Computed values

CoPd$_{3}$ (R$\bar{3}$m), at p = 5 GPa by PBEsol (remark: doubtful) => magnetocrystalline anisotropy (positive for an easy axis) 0.201 meV/atom, magnetocrystalline anisotropy per volume (positive for an easy axis) 2.407 MJ/m³ [lab value: Co0.25Pd0.75 (alloy, Fm-3m): magnetic anisotropy constant = 0.07 MJ/m³ (perpendicular film anisotropy Ku = MsHk/2, 50 nm sputtered film on MgO seed, nominal composition, approximate)]
CeCu2Si2 (I4/mmm), at 12 gigapascals by PBEsol (remark: without LO-TO splitting) => highest zone-center phonon frequency 497 cm⁻¹
TaSe2 (Fmm2), -1% biaxial strain in the (010) plane by optB86b-vdW => density of states within about 0.2 eV of the Fermi level 0.807 states/eV per atom, mean Fermi velocity 2.633 10⁵ m/s
TaNb$_{2}$W$_{5}$ (Cmmm) by PBEsol => computed band gap 0.00 eV
Fe$_{4}$CoNi$_{15}$ (P4/mmm), at p = 12 GPa by r²SCAN => density of states within about 0.4 eV of the Fermi level 0.708 states/eV per atom, spin polarisation near the Fermi level -60.64 %, largest spin moment on one atom 3.139 μB
brookite TiO2 (Pbca), +1.5% uniaxial strain along [100], other dimensions held by GFN1-xTB (tight binding) (remark: doubtful) => mean electron effective mass 2.88 electron masses [lab value: unstrained TiO2 (anatase, I41/amd): electron mass = 1 m_e (smallest effective mass, slightly oxygen-deficient)]
CoMn$_{7}$B$_{4}$ (Amm2) by PET-OMat-S (machine-learned potential) (remark: without LO-TO splitting) => highest zone-center phonon frequency 594 cm⁻¹
CIN (R3m) by HISS+SOC => computed smallest direct gap 6.159 eV